Calculated properties

monoclinic HfGe2Si3N8 (Pm) by DFT-PBEsol (remark: doubtful: the cell and its end members may not have kept one structure) → formation energy referenced to the Pm phases of Ge3Si3N8 and Hf3Si3N8 46.80 meV/atom
monoclinic Hf2GeSi3N8 (Pm) by DFT-PBE (remark: doubtful: it includes the strain energy of another functional's geometry) → formation energy referenced to the Pm phases of Ge3Si3N8 and Hf3Si3N8 -12.36 meV/atom